Calculations on TaNb in Cmme with SevenNet-0 (machine-learned potential) (remark: without LO-TO splitting) yield a maximum zone-center phonon frequency (no LO-TO splitting) of 140 cm^-1.

With PBE+D3(BJ), we obtain for a Sn-on-Ga substitution (Sn_Ga) (site 3 of 3) in ordered In0.25Ga0.75Se in P3m1, #156 (with 8.33% tin) (remark: doubtful) a net spin magnetization integrated over the cell of 0.209 μ_B and a highest spin moment of any atom of 0.026 μ_B.

Calculations on a sheet of 2H-WSSe in P63mc (4 layers) with r2SCAN+D3(BJ) yield an energy of cleavage of 0.55 J m⁻².

Calculations on GaBAsN in Cm, #8 with MACE-MPA-0 (machine-learned potential) yield a formation energy from the elements of -0.10 eV atom⁻¹.

Calculations on a Sb-on-Se substitution (Sb_Se) in ordered CdSe0.25Te0.75 in R3m, #160 (site fraction 1/4) with DFT (r2SCAN) yield a cell length a of 4.585 Å, a c-axis length of 44.75 Å, an average bond length at the dopant site (4 nearest neighbors) of 2.778 Å and a lattice volume change on a per-atom basis of 1.000 %.

With DFT-PBEsol, we obtain for the (10-10) surface of Pd3PtTe4 in P-3m1 (10.8 Å film) a work function φ of 4.75 eV.

Calculations on the (11-20) surface of AgCuAl2 in P-6m2 (5.7 Å film) with DFT-PBEsol (remark: doubtful) yield an electronic density of states near the Fermi level (within about 0.2 eV) of 0.366 states/eV per atom.

With SevenNet-0 (machine-learned potential), we obtain for LaY in P-6m2, #187 a frequency of the lowest Γ-point optical mode (negative values denote imaginary frequencies) of 43.68 cm^-1.

Calculations on LiGaS2 in Pna21 with DFT (LDA) yield a calculated smallest valence-to-conduction band gap at the same k-point of 2.816 eV. In the lab, it shows a band gap of 4.15 eV.

Calculations on a neutral Se vacancy in Cd2SSe in P3m1 (36-atom cell) with PBE+D3(BJ) yield a calculated largest gap near EF of 1.235 eV and a calculated highest occupied to lowest unoccupied eigenvalue gap of 1.235 eV.

Calculations on N substituting for O in alpha-quartz SiO2 in P3221 (1 in 18) with DFT-PBEsol yield a cell length a of 4.961 Å, a c-axis length of 5.460 Å, an average bond length at the dopant site (2 nearest neighbors) of 1.707 Å and a lattice volume change on a per-atom basis of 0.678 %.

With PBE+D3, we obtain for the (001) MgO surface (film thickness 8.5 Å) a specific surface energy of 1.28 J m⁻². In experiments on the (001) surface of MgO (Fm-3m), the surface energy is 1.2 J/m² (rock-salt, (001) face).

With DFT (r2SCAN), we obtain for the (10-10) ZrSiC2 surface in P63mc, #186 (film thickness 11.4 Å) an electron affinity of 2.85 eV.

With DFT-PBE, we obtain for the (110) AgTaS3 surface in Cmcm, #63 (film thickness 6.6 Å) a specific surface energy of 0.67 J m⁻².

Calculations on CuAgCl2 in P-4m2, #115 with DFT-PBEsol yield a calculated VBM–CBM gap of 0.29 eV.

With PW91, we obtain for a neutral Co vacancy in CrFeCoSi in F-43m (32-atom cell) (remark: doubtful) an electronic density of states near the Fermi level (within about 0.4 eV) of 0.932 states/eV per atom, a spin polarization near the Fermi level of -3.35 %, a net spin magnetization integrated over the cell of 17.74 μ_B and a highest spin moment of any atom of 2.195 μ_B.